Calculated properties

adsorbed N atom on RuAl(100) with Al termination, N coverage 1.4 atoms/nm², lowest-energy site | r2SCAN+rVV10 on rescaled rev-vdW-DF2 geometries (remark: the same calculation in rev-vdW-DF2 missed its lab check on pure metals) | adsorption energy (N taken from gaseous NH3 minus 3/2 H2, negative if exothermic) 0.30 eV
cubic Fe [Im-3m, No. 229], fully relaxed (110)[1-10] shear deformation | PBEsol | strain normal to the plane (at 1.4% shear strain) 0.0 % | strain normal to the plane (at 3.5% shear strain) 0.1 % | strain normal to the plane (at 7% shear strain) 0.3 % | strain normal to the plane (at 10.5% shear strain) 0.7 % | strain normal to the plane (at 14% shear strain) 1.3 % | strain normal to the plane (at 17.5% shear strain) 2.0 %
bare (110)-oriented tungsten surface, surface W atom (bonded to H and 10 W, and to C of the adsorbate; level with the adsorbate-free surface's top heavy atom; one of 2 alike) beside reacted ZnEt2 (split into C2H5Zn (on W) and C2H5 (on W)), adsorbed at an areal density of 0.88/nm² | r2SCAN ΔSCF on r2SCAN+rVV10 geometries (remark: its lab check passed, but had no case like this; other products may be lower) | core-level W 4f7/2 binding energy (from the Fermi level, calibrated to one measured line) 31.23 eV | core-level W 4f7/2 binding-energy shift (relative to the substrate's own line) -0.16 eV | initial-state part of the W 4f7/2 shift (relative to the substrate's own line) -0.04 eV | final-state (screening) part of the W 4f7/2 shift (relative to the substrate's own line) -0.12 eV
silicon (100) surface, initially bare with p(2×2) buckled dimers, with 1.7 × 10¹⁴ F atoms/cm² adsorbed, in-plane supercell area: 1.18 nm2 | HSE06//r2SCAN+rVV10 (remark: r2SCAN+rVV10 missed its lab check on level shifts) | shift of the vacuum level from the unmodified surface (against the potential deep in the slab) 0.33 eV
dissociative electron ionisation of an isolated WOI molecule into WO⁺, atomic iodine and 2 outgoing electrons | CCSD(T)//ωB97X-D3(BJ) (remark: not checked against measurements; some of this molecule's thresholds have a large triples correction) | thermochemical threshold energy at 0 K 10.92 eV
gaseous Si(nBu)F, name: butylfluorosilicon | ωB97M-V//ωB97X-D3(BJ) (remark: not checked against measurements) | adiabatic ionization energy 8.05 eV
the reaction CO2* → CO* + O* on Ni/Si-terminated NiSi(111) | rev-vdW-DF2 (remark: not checked against measurements) | reaction energy (each species adsorbed separately) -0.64 eV
SiHF₂_ad → SiF₂_ad + H_ad on PtSi (011) (Si-terminated, axes b < a < c) | harmonic transition-state theory on optB88-vdW//rev-vdW-DF2 (remark: the same calculation in rev-vdW-DF2 missed its lab check on barriers) | log10 of the forward rate constant in s⁻¹ (200 °C) 7.2 | log10 of the forward rate constant in s⁻¹ (300 °C) 8.1 | log10 of the forward rate constant in s⁻¹ (400 °C) 8.7 | log10 of the backward rate constant in s⁻¹ (300 °C, per site at unit coverages) 5.9